DFT results

r2SCAN meta-GGA gives the (11-20) surface of La2RhPtP2 [P-6m2] (8.3 Å film) a specific surface energy of 1.36 J m-2. DFT (PBEsol) gives the (100) surface of Cu2FeSnS4 [I-42m] (10.8 Å film) (remark: not the ground state) a net spin moment of 0.47 Bohr magnetons per atom. r2SCAN meta-GGA gives a (10-10)-oriented trigonal MgHf$_2$Ni$_4$Al surface [P-3m1] (7.1 Å film) a theoretical E$_{gap}$ of 0.00 eV. HSE06 hybrid DFT gives a neutral missing Pt atom (v$_\text{Pt}$) (next to 6 Au and 6 Pt) in tetragonal Pt$_5$Au$_4$ [I4/mmm] (27-atom cell, Pt-rich) (remark: doubtful: it includes the strain energy of another functional's geometry) a defect formation enthalpy ΔH$_f$ of 0.94 eV. r2SCAN meta-GGA predicts that triclinic Cu$_4$Ge$_2$SeS$_5$ [P1] has a V/N of 18.8 Å³/atom. SevenNet-0 (machine-learned potential) predicts that orthorhombic Sr$_5$CaSn$_{10}$ [Amm2] has a formation energy per atom of -0.60 eV/atom. DFT (PBEsol) predicts that monoclinic Ca$_3$Zn$_2$Si$_4$ [C2/m] has a wavenumber of the lowest-lying optical phonon at the Brillouin zone centre (negative if imaginary) of 73.15 cm^-1. r2SCAN meta-GGA gives orthorhombic Fe$_3$CoPtNi$_3$ [Fmmm] an electronic density of states near the Fermi level (within about 0.4 eV) of 0.633 states/eV per atom, a spin polarization around the Fermi energy of -60.56 % and a largest local magnetic moment (spin contribution) of 3.192 Bohr magnetons. DFT (PBEsol) gives orthorhombic InGaB$_2$P$_4$ [Amm2] an electronic density of states near the Fermi level (within about 0.4 eV) of 0.045 states/eV per atom. r²SCAN+SOC gives a (001)-oriented tetragonal LiYF$_4$ surface [I4$_1$/a] (10.7 Å film) a specific surface energy of 0.83 J m-2. HSE06 hybrid DFT predicts that a Br atom occupying a F lattice site (Br$_\text{F}$) (5-fold site) in monoclinic K$_2$ZrF$_6$ [C2/c] (1 in 24) has a theoretical widest band gap in the vicinity of the Fermi level of 6.041 eV and a theoretical gap between the highest occupied and lowest unoccupied levels of 6.041 eV. DFT-LDA gives a Mn atom occupying a Si lattice site (Mn$_\text{Si}$) in orthorhombic Ir$_2$Si [Pnma] (1 in 8) an electronic density of states near the Fermi level (within about 0.4 eV) of 0.561 states/eV per atom, a spin polarization around the Fermi energy of 11.02 %, a total spin magnetic moment of the cell of 2.976 Bohr magnetons and a largest local magnetic moment (spin contribution) of 2.690 Bohr magnetons.